Formula, Space group, System, Theory, Remark, Result, observed
kochkarite (PbBi4Te7), -, +0.8% [11-20] uniaxial strain, GFN1-xTB (tight binding), -, total energy per atom referenced to zero strain 0.200 meV per atom; uniaxial stress σ (positive in tension) 0.271 GPa, -
ReCl6, R-3, at 4 GPa, r2SCAN, -, density of states within about 0.2 eV of the Fermi energy 0.415 states/eV per atom; spin polarisation in the vicinity of the Fermi level 99.32 %; largest on-site spin moment 0.940 μB, -
Si3Ge8C, "Pm, no. 6", -, GFN1-xTB (tight binding), without LO-TO splitting, highest optical phonon frequency at Γ 467 cm⁻¹, -
BaCa2Sn3O9, P4/mmm, -, PBE0@PBE, -, calculated band gap Eg 3.81 eV, -
rhombohedral graphite (carbon), "R-3m, no. 166", initialized in form 2 of R-3m, GFN1-xTB (tight binding), -, energy relative to the P63/mmc phase 0.37 meV per atom, -
Zn2HfSnO6, "R3, no. 146", -, PBE, -, effective mass of electrons 0.30 mₑ, -
4H-silicon carbide, -, +4.5% (0001) biaxial strain, GW (G0W0 from PBEsol), -, calculated smallest valence-to-conduction band gap at the same k-point 3.937 eV, "unstrained SiC (3C, F-43m): smallest direct gap = 6.0 eV (298 K)"
In2AlP2Sb, "I-4m2, no. 119", -, HSE06, -, calculated smallest valence-to-conduction band gap at the same k-point 1.012 eV, -
ordered Ta0.25Nb0.75P, "C2, no. 5", +0.75% [100] uniaxial strain, WC, -, total energy per atom referenced to zero strain 1.006 meV per atom; uniaxial stress σ (positive in tension) 2.829 GPa, -
InGaSeTe, "R3m, no. 160", -, PBEsol+D3(BJ), -, E_form -0.30 eV atom⁻¹, -
NbTi3O8, "C2/m, no. 12", +2.4% (001) biaxial strain, PBEsol, doubtful, density of states within about 0.4 eV of the Fermi energy 0.370 states/eV per atom, -
ordered Mg0.5Zn0.5Te, "R3m, no. 160", -, LDA, without LO-TO splitting, highest optical phonon frequency at Γ 273 cm⁻¹, -